First-principles data

1. wolframite indium orthotantalate, +1% (010) biaxial strain: CHGNet 0.3.0+D3(BJ) (machine-learned potential) energy relative to the unstrained structure 1.500 meV atom⁻¹, average in-plane normal stress (+ tensile, − compressive) 1.949 GPa
2. Cl6SnZn (R-3), -1.5% (0001) biaxial strain: r2SCAN meta-GGA energy relative to the unstrained structure 2.335 meV atom⁻¹, average in-plane normal stress (+ tensile, − compressive) -0.904 GPa
3. ordered CdSe0.8Te0.2 (R3m), +0.5% (11-20) biaxial strain: Stillinger-Weber (force field) energy relative to the unstrained structure 0.446 meV atom⁻¹, average in-plane normal stress (+ tensile, − compressive) 0.492 GPa
4. Pb7STe6 (C2/m), +0.5% (001) biaxial strain: DFT (PBEsol) energy relative to the unstrained structure 0.411 meV atom⁻¹, average in-plane normal stress (+ tensile, − compressive) 0.426 GPa